We ran PET-OMat-S (machine-learned potential) on ordered Cs0.5Li0.5Br [P4/nmm] and found that its ΔHf is -1.79 eV per atom. We ran r2SCAN+D3(BJ) on a neutral Mo vacancy in NbMoSe3Te [P3m1] (24-atom cell) and found that its DOS within ~0.4 eV of EF is 0.761 states/eV per atom. When the (100) surface of HfTiSi2 [Pmn21] (3.7 Å film) is calculated with optB88-vdW, the E_vac − EF is 4.35 eV. We ran PBE+D3(BJ) on a neutral W vacancy in TaWSe4 [P-6m2] (24-atom cell) and found that its mean outward relaxation of the nearest neighbours around the defect is -0.013 Å and its max. displacement of host atoms is 0.067 Å. We ran WC on Ca4InAuN2 [Amm2] and found that its volume per atom is 20.3 Å³ per atom. We ran PBE on a PtSeTe(11-20) slab [P3m1] (3.9 Å film) and found that its surface energy σ is 0.44 J/m². When W6Re [C2/m] is calculated with MACE-MPA-0 (machine-learned potential), the compression modulus is 362 GPa. When alpha-ZrSi is calculated with LDA, the DOS within ~0.2 eV of EF is 0.279 states/eV per atom. We ran MS2 on HCdOCl [P63mc] and found that its calculated maximum bandgap in the neighbourhood of the Fermi energy is 2.866 eV and its calculated gap between the highest occupied and lowest unoccupied levels is 2.866 eV. When an ordered Mg0.5Zn0.5Te(11-20) slab [R3m] (11.0 Å film) is calculated with r2SCAN (remark: doubtful: it includes the strain energy of another functional's geometry), the surface energy σ is 0.33 J/m². When an Al5InN6(10-10) slab [P31m] (4.8 Å film) is calculated with PET-MAD-S 1.6 (machine-learned potential), the surface energy σ is 2.44 J/m². When CsRbCd2Br6 [Fm-3m] is calculated with r2SCAN, the compression modulus is 30 GPa. We ran PBE0 on Ga6AsSb5 [Pmm2] and found that its calculated maximum bandgap in the neighbourhood of the Fermi energy is 1.340 eV and its calculated gap between the highest occupied and lowest unoccupied levels is 1.340 eV. When ordered MgSe0.75S0.25 [Pm-3m] is calculated with PBE, the lattice parameter a is 5.438 Å. Experimentally, CdSe (hexagonal, P63mc) has an electron affinity of 4.95 eV. When the (10-10) surface of wurtzite CdSe [P63mc] (11.4 Å film) is calculated with WC, the conduction band minimum below the vacuum level is 4.59 eV. When CsZnBr3 [P63/mmc] is calculated with PBEsol, the elastic constant C44 is 2.74 GPa, the ν_VRH is 0.315, the polycrystalline longitudinal sound velocity is 2.260 km s⁻¹, the transverse acoustic velocity vT in polycrystalline form is 1.174 km s⁻¹ and the elastic-constant Debye temperature TD is 124.8 K.